BEEF-vdW (Quantum ESPRESSO) run on O2 on the Ru(0001) surface strained by +2%, with 3/8 monolayer of preadsorbed oxygen placed beside the pair finished: O2 dissociation barrier = 0.00 eV, O2 dissociative adsorption energy = -3.64 eV, work function before O2 arrives = 5.71 eV
HSE06 (VASP) run on O2 on Rh_ML/Pt(111) (θO = 3/8 ML, O away from the pair) finished: O2 dissociation barrier = 0.00 eV, O2 dissociative adsorption energy = -3.72 eV, work function before O2 arrives = 6.32 eV
the mean of r2SCAN and BEEF-vdW run on O2 on a Rh monolayer on Ru(0001) with 1/4 ML of preadsorbed O finished: O2 dissociation barrier = 0.00 eV, O2 dissociative adsorption energy = -2.20 eV, work function before O2 arrives = 5.71 eV
BEEF-vdW (Quantum ESPRESSO, free layers: 2, k points: 12, layers: 4) run on O2 on an initially clean gold (111) face finished: O2 dissociation barrier = 1.6 eV, O2 dissociative adsorption energy = 0.232 eV, work function before O2 arrives = 5.46 eV
PET-MAD (a learned potential) run on O2 on a monolayer of Al on Os(0001), with oxygen at 3/4 ML finished: O2 dissociation barrier = 0.00 eV, O2 dissociative adsorption energy = -12.4 eV
PET-MAD (a learned potential) run on O2 on Ir(111) at -3% strain, with oxygen at 3/8 ML, away from the pair finished: O2 dissociation barrier = 0.00 eV, O2 dissociative adsorption energy = -3.62 eV
BEEF-vdW (VASP, free layers: 2, layers: 5) run on O2 on O-covered Nb(110) (θO = 1/2 ML) finished: O2 dissociation barrier = 0.00 eV, O2 dissociative adsorption energy = -7.80 eV, work function before O2 arrives = 5.17 eV
the mean of r2SCAN and BEEF-vdW run on O2 on O-covered Rh(111) (θO = 1/2 ML) finished: O2 dissociation barrier = 0.45 eV, O2 dissociative adsorption energy = -1.57 eV, work function before O2 arrives = 6.44 eV
PET-MAD (a learned potential) run on O2 on Os_ML/Pd(111) (ε = -4%, θO = 3/4 ML) finished: O2 dissociation barrier = 0.00 eV, O2 dissociative adsorption energy = -4.81 eV
r2SCAN (VASP) run on O2 on strained Os(0001) (ε = -3%) with 3/4 ML O* finished: O2 dissociation barrier = 1.2 eV, O2 dissociative adsorption energy = -1.69 eV, work function before O2 arrives = 6.10 eV
r2SCAN (VASP) run on O2 on Os_ML/Cu(111) (ε = +4%, θO = 3/4 ML) finished: O2 dissociation barrier = 1 eV, O2 dissociative adsorption energy = -2.89 eV, work function before O2 arrives = 6.31 eV
HSE06 (our DFT code) run on O2 on a W monolayer on Re(0001) with 3/4 ML of preadsorbed O finished: O2 dissociation barrier = 0.23 eV, O2 dissociative adsorption energy = -7.73 eV, work function before O2 arrives = 6.33 eV